First-principles data

monoclinic Cs$_2$YNpS$_4$ (No. 10) | hybrid DFT (HSE06) | theoretical smallest direct band-gap energy E$_g$,dir 1.81 eV
monoclinic C$_6$H$_{12}$Br$_2$N$_4$NiO$_2$ (No. 14) | r2SCAN+rVV10 shifted to the HSE06 gap | principal index of refraction at λ = 589 nm with vibration direction 33° from c 1.66 | refractive index n$_b$ at 589 nm 1.67 | index of refraction at 589 nm along a principal axis tilted 39° from a 1.72
Li8Nb2O9 (P-1) | DFT (r2SCAN) | bulk modulus B 106 GPa
trigonal SrPb$_2$(BO$_3$)$_2$ (No. 147) | r2SCAN+rVV10 | electron band mass 1.20 m₀